DFT results

LDA predicts that Ca+Ge co-substituted rocksalt GaN (cation-site fractions: 25% Ca, 25% Ge) (zero pressure, one Ga24Ca12Ge12N48 SQS) (remark: the same calculation in r2SCAN+rVV10 missed its lab check) has a relative energy (wurtzite phase = 0) of 389.0 meV per formula unit.
r2SCAN ΔSCF on r2SCAN+rVV10 geometries gives a Si atom (in Cl5Si2; bonded to 3 Cl and Si) of the adsorbed product of the step O-H* + Si2Cl6 → O-Si(SiCl3)Cl2* + HCl (SiCl3 = trichlorosilyl) on α-quartz SiO2(0001) with 9.7 geminal silanols per nm² (coverage 0.70 per nm²) (remark: not checked against measurements; the product may have lower forms) a Si 2p3/2 core-level shift with respect to Si bound to 3 Cl and another Si in gaseous Si2Cl6 of -0.56 eV, an initial-state Si 2p3/2 CLS vs. Si with 3 Cl and one Si as nearest neighbors in Si2Cl6 vapor of 0.02 eV and a relaxation contribution to the Si 2p3/2 chemical shift, referenced to silicon bonded to 3 Cl and one Si in the free Si2Cl6 molecule of -0.58 eV.